First-principles data

- vanadium niobium oxide (VNbO₄) [P2₁, No. 4], +2% strain applied along the [100] axis: DFT-PBEsol net spin moment 0.33 Bohr magnetons per atom
- barium nickel iron fluoride (BaNiFeF₇) [C2, No. 5]: DFT-r2SCAN net spin moment 0.00 Bohr magnetons per atom
- vanadium chloride (VCl₃) [R3̄, No. 148]: rev-vdW-DF2 net spin moment 0.50 Bohr magnetons per atom
- Li₂Fe₃TeO₈ [P6₃mc, No. 186], under biaxial strain of +4.5% in the (0001) plane: DFT-r2SCAN net spin moment 1.00 Bohr magnetons per atom
- Ni4SiO7 [P63]: DFT-r2SCAN net spin moment 0.00 Bohr magnetons per atom
- FePO₄-II, ferromagnetic order: DFT (LDA) net spin moment 0.73 Bohr magnetons per atom
- MoReSe4 [P-6m2]: rev-vdW-DF2 net spin moment 0.06 Bohr magnetons per atom
- gadolinium oxide (GdO) [R3m, No. 160]: DFT-r2SCAN net spin moment 0.00 Bohr magnetons per atom
- LaCr₂BO₆ [R32, No. 155], under +2.25% shear between [11̄00] and [0001]: DFT-HSE06 net spin moment 0.00 Bohr magnetons per atom
- Rb2MnF6 [Fm-3m]: PBE0 net spin moment 0.33 Bohr magnetons per atom
- intermetallic Fe₂RhPt₃Ni₂ [Cmmm, No. 65]: DFT-PBEsol net spin moment 1.19 Bohr magnetons per atom
- magnesium cobalt oxide (MgCoO₂) [Cm, No. 8], under biaxial strain of +0.5% in the (100) plane: DFT-PBE net spin moment 0.00 Bohr magnetons per atom
- intermetallic GdZnTl [P6₃/mmc, No. 194], under biaxial strain of +1.6% in the (0001) plane: PBE+U net spin moment 2.51 Bohr magnetons per atom
- anatase VO2 [I41/amd], on the lattice of TiO2: DFT-PBE net spin moment 0.33 Bohr magnetons per atom
- lead ruthenium niobium oxide (Pb₂RuNbO₆) [P4/mmm, No. 123]: DFT-PBE net spin moment 0.11 Bohr magnetons per atom
- manganese zirconium tungsten oxide (Mn₂ZrWO₈) [Amm2, No. 38]: DFT-PBE net spin moment 0.67 Bohr magnetons per atom
- Ni2SiAl [P4/mmm], on the lattice of Ni2GaAl: DFT-PBE net spin moment 0.00 Bohr magnetons per atom
- VSn₃S₇Se [P3m1, No. 156]: HSE03 net spin moment 0.08 Bohr magnetons per atom
- NiH₂O₂, 2D form: MS2 net spin moment 0.40 Bohr magnetons per atom
- cadmium nickel oxide (CdNiO₂) [R3̄m, No. 166]: LDA (VWN)+U net spin moment 0.00 Bohr magnetons per atom
- barium yttrium iron oxide (Ba₃YFeO₆) [R3̄c, No. 167]: DFT-r2SCAN net spin moment 0.46 Bohr magnetons per atom
- Co2NiPt [I4/mmm], on the lattice of Co2NiCu: DFT-PBEsol net spin moment 1.06 Bohr magnetons per atom
- Ni₃SO₆ [R3, No. 146], (0001)-plane biaxial strain: +1.5%, cell clamped out of plane: DFT-PBE (remark: not the ground state) net spin moment 0.60 Bohr magnetons per atom
- niobium vanadium nitride (Nb₂VN₃) [Immm, No. 71], at a pressure of 3 GPa: BLYP net spin moment 0.24 Bohr magnetons per atom